Computed values

[r²SCAN] vysotskite (PdS) (space group P42/m), self-trapped hole (remark: no self-trapped carrier was found): trapping energy E_trap = 0.00 eV
[r²SCAN] CuPt-ordered In0.5Ga0.5P (space group R3m, rhombohedral), electron trapped by its own lattice distortion (remark: no self-trapped carrier was found): trapping energy E_trap = 0.00 eV
[r²SCAN] orthorhombic SrMgGe (space group Pnma, orthorhombic), self-localized hole (remark: no self-trapped carrier was found): trapping energy E_trap = 0.00 eV
[r2SCAN+rVV10] rhombohedral yttrium(III) telluride (Y2Te3) (space group R-3m, rhombohedral), self-localized hole (remark: no self-trapped carrier was found): trapping energy E_trap = 0.00 eV
[r2SCAN+rVV10] hexagonal antiperovskite Ba3SbN (space group P6_3/mmc, hexagonal), self-localized hole (remark: no self-trapped carrier was found): trapping energy E_trap = 0.00 eV
[r²SCAN] MgBe2S3 (space group Cc), self-trapped hole: trapping energy E_trap = 0.01 eV, trap level above the valence band edge = 1.01 eV, energy cost of the lattice distortion = 1.00 eV
[r²SCAN] tetragonal Ag2MgGeO4 (space group I-4, tetragonal), self-localized hole: trapping energy E_trap = 0.56 eV, trap level above the valence band edge = 1.37 eV, energy cost of the lattice distortion = 0.81 eV, activation energy for hopping = 0.27 eV
[r²SCAN] YBiO4 (space group P2/c), self-trapped hole: trapping energy E_trap = 0.31 eV, trap level above the valence band edge = 0.97 eV, energy cost of the lattice distortion = 0.66 eV